Calculated properties

According to HSE, the Zr_Hf-N_O complex in hafnia in #29 (charge 0, spin 1/2, on the O site with 3 Hf at a mean 2.10 Å, about C1 symmetry, nucleus: N with 2 Hf at 2.10 to 2.18 Å and 1 Zr at 2.19 Å, part of the defect and with the most spin) (remark: the electron may be partly the host's own) has a PAW-sphere p spin population of the atom of 0.522 electrons.
At the r²SCAN level, the 14 O atoms (those within 4 Å of the defect) at an O vacancy (charge +2; the missing O was bonded to 3 Ga; nearest metals Ga at 2.5 Å, Ga at 3.3 Å, Zn at 3.3 Å, Zn at 3.4 Å and Ga at 3.5 Å) in amorphous Ga-Zn oxide (Ga:Zn = 2:1) (remark: not checked against measurements; a learned potential made the glass; includes a lasting rearrangement of the glass; without the cell's charged background, about 0.2 eV higher per unit of positive charge) shows an average initial-state O 1s BE shift vs. the same atoms in the defect-free cell of 0.15 eV.
At the r2SCAN+rVV10 level, a surface O atom (bonded to 2 Al, and to Si of the adsorbate; 0.1 Å above the adsorbate-free surface's top heavy atom) beside reacted SiMe2Cl2 (split into C2H6ClSi (on O) and Cl (on Al)) on bare alpha-Al2O3 (0001) (θ = 0.73 nm⁻²) (remark: other products may be lower) shows a shortest O–Al bond length of 1.85 angstrom, a d_max(O–Al) of 1.93 angstrom and an oxygen–silicon bond distance to the adsorbate of 1.69 angstrom.
At the r²SCAN level, Ta solute in molybdenum phosphide in #187 (element-rich limits at μi = μi(pure element) or where a vacancy formation energy reaches zero, other compounds neglected) (remark: this method missed its lab check; this route is in doubt) shows an equilibrium Ea for Mo-vacancy-assisted diffusion from the ground-state site, Mo-rich of 6.33 eV and an equilibrium activation energy for diffusion by the Mo vacancy mechanism, relative to its most stable site (P-rich limit) of 4.92 eV.
At the rev-vdW-DF2//r2SCAN+rVV10 level, atomic N adsorbed on fluorinated bixbyite In2O3(111), with 10.1 F per nm² (coverage 0.56 per nm²) (remark: not checked against measurements; the gap nearly closes, so it's sensitive to the cell and method; one of several forms of this termination; a bond of the surface opens) shows an E_slab+ads − E_slab − E_ads,free of -2.03 eV and a ΔE_ads relative to ½ N2(g) of 3.13 eV.
According to transition-state theory on HSE06-D3(BJ)//r2SCAN+rVV10, the etch step (*Ge)SiF3 + HF(g) + H2O(g) → *GeH + H2O(g) + SiF4(g) (HF breaking the last Si-Ge back bond, with H2O as the proton's relay) on Ge(111) surface with each topmost Ge atom bonded to one H atom (1.25 nm² slab model) (remark: r2SCAN+rVV10 missed its lab check on barriers; other bonds change too) has a log₁₀[k(25 °C)/s⁻¹] for reaction from the adsorbed complex of -8.1, a log₁₀[k(250 °C)/s⁻¹] for reaction from the adsorbed complex of 0.0 and a log₁₀[k(600 °C)/s⁻¹] for reaction from the adsorbed complex of 4.3.
According to optB88-vdW on rev-vdW-DF2 geometries, an ordered monolayer of the phosphonic acid C8H19O3P (R-PO(OH)2 → RPO3H* + ½ H2, R = octyl) on pristine Rh(111) (packing density 3.22 molecules/nm², 1 per supercell) (remark: not checked against measurements; noisy by about 0.05 eV) has a substrate work function before coating of 5.47 eV.
At the harmonic transition-state theory on r2SCAN+rVV10//rev-vdW-DF2 level, the reaction Hf(NH2)CpCl* → Hf(HCl)Cp(NH)* on Hf/N-terminated HfN(100) (remark: the same calculation in rev-vdW-DF2 missed its lab check on barriers; the path's real top is probably higher; probably too high; only an estimate, as no saddle converged) shows a log10 of the rate constant of the forward reaction in s⁻¹ at 200 °C of -20.9, a log10 of the rate constant of the forward reaction in s⁻¹ at 300 °C of -14.8 and a log10 of the rate constant of the forward reaction in s⁻¹ at 400 °C of -10.5.
According to ωB97M-V//ωB97X-D3(BJ), gaseous Zr(OMe)3(SMe2) (name: (dimethyl sulfide)trimethoxozirconium) (remark: not checked against measurements) has an adiabatic electron affinity for forming the anion as weakly bound fragments of 0.17 eV.
At the r2SCAN ΔSCF level, Ti on Ga's site next to a vacancy of Ga in beta-Ga2O3 in C2/m (charge -2, on the Ga site with 4 O at 1.84 to 1.87 Å, atom: O with 3 Ga at 1.89 to 1.94 Å, 2.0 Å from the defect) (remark: such values missed their lab check) shows an O 1s core-level shift relative to the same site in the perfect crystal of -1.92 eV, an O 1s XPS chemical shift vs. the mean of all oxygen sites in the defect-free crystal of -1.82 eV, an initial-state component of the oxygen 1s XPS chemical shift, referenced to the same crystallographic site in the defect-free host of -2.00 eV and a screening contribution to the O 1s binding-energy shift with respect to the corresponding site in the pristine crystal of 0.08 eV.
According to optB88-vdW//rev-vdW-DF2, Ru(10-11) with adsorbed SiH2OC(CH3)(CHC(CH3)(O)) (remark: the same calculation in rev-vdW-DF2 missed its lab check; some starts fell apart, so it may be short-lived) has a reaction energy of formation from gaseous CH4, H2O, SiH4 and H2 of 1.54 eV.
At the r2SCAN ΔSCF on r2SCAN+rVV10 geometries level, a W atom (in F5W; bonded to 5 F, and to N of the surface) of the adsorbed product of the step WF6 → WF5* + F* on clean GaN(10-10) (θ = 1.01 nm⁻²) (remark: its lab check passed, but had no case like this; its calibration, in a metal, may not carry over; the product may have lower forms; less sure, as electrons probably drifted into a level that the hole pulls down; functionals disagree widely; less sure for a transition metal in a compound) shows a W 4f7/2 BE (vs. E_vac of the adsorbate-free surface, one-point calibration to experiment) of 41.21 eV.